1. gas-phase ion-pair formation e⁻ + Mg(NH2)(NEt2) → Mg(NEt2)⁺ (rearranged) + NH2⁻ + e⁻: r2SCAN-D4//ωB97X-D3(BJ) (remark: not checked against measurements) minimum energy thermochemically required for the reaction at 0 K 9.46 eV
2. the gas-phase dissociative ionization e⁻ + TaBr2 → TaBr + Br⁺ + 2 e⁻: PBE0-D3(BJ)//ωB97X-D3(BJ) (remark: not checked against measurements; includes a large, rough spin-orbit shift; a ground state's spin is unsure) minimum energy thermochemically required for the reaction at 0 K 16.40 eV
3. dissociative electron capture by gaseous MoSCl2 to give MoCl2⁻ and atomic sulfur: r2SCAN-D4//ωB97X-D3(BJ) (remark: not checked against measurements) minimum energy thermochemically required for the reaction at 0 K 2.45 eV
4. SH⁻ + ZrH3 fragmentation channel in DEA to gaseous ZrH3(SH): B2GP-PLYP-D3(BJ)//ωB97X-D3(BJ) (remark: not checked against measurements) minimum energy thermochemically required for the reaction at 0 K 1.89 eV
5. gas-phase dipolar dissociation e⁻ + W(CO)2(NH3) → W(CO)(NH3)⁻ + CO⁺ + e⁻: CCSD(T)//ωB97X-D3(BJ) (remark: not checked against measurements) minimum energy thermochemically required for the reaction at 0 K 15.39 eV
6. the gas-phase dissociative ionization e⁻ + Sn(CH2SiMe3)Cl3 → Sn(CH2SiMe3)Cl2⁺ + Cl + 2 e⁻: r2SCAN-D4//ωB97X-D3(BJ) (remark: not checked against measurements) minimum energy thermochemically required for the reaction at 0 K 11.05 eV
7. dissociative electron attachment to gas-phase CoOCl2 yielding Cl⁻ and CoOCl: r2SCAN-D4//ωB97X-D3(BJ) (remark: not checked against measurements; the double hybrid and the other functionals disagree) minimum energy thermochemically required for the reaction at 0 K -1.14 eV
8. electron-impact ion-pair formation from gas-phase Mg(SiH3)Cl giving Mg(SiH3)⁺ and Cl⁻: r2SCAN-D4//ωB97X-D3(BJ) (remark: not checked against measurements) minimum energy thermochemically required for the reaction at 0 K 7.84 eV
9. electron-impact cracking of ZrCl3(OAc) gas to ZrCl2(OAc)⁺ + Cl + 2e⁻: PBE0-D3(BJ)//ωB97X-D3(BJ) (remark: not checked against measurements) minimum energy thermochemically required for the reaction at 0 K 11.36 eV
10. OH⁻ + Ni(OH) fragmentation channel in DEA to gaseous Ni(OH)2: B2GP-PLYP-D3(BJ)//ωB97X-D3(BJ) (remark: not checked against measurements; spin-contaminated; an electronic state is unsure) minimum energy thermochemically required for the reaction at 0 K 2.69 eV
11. the gas-phase dissociative electron attachment e⁻ + GaMe3(C2H4) → GaMe2(C2H4)⁻ + CH3: r2SCAN-D4//ωB97X-D3(BJ) (remark: not checked against measurements) minimum energy thermochemically required for the reaction at 0 K 1.45 eV
12. electron-impact cracking of IrO2H2 gas to Ir(O)H2⁺ + O + 2e⁻: CCSD(T)//ωB97X-D3(BJ) (remark: not checked against measurements; a large triples correction) minimum energy thermochemically required for the reaction at 0 K 13.99 eV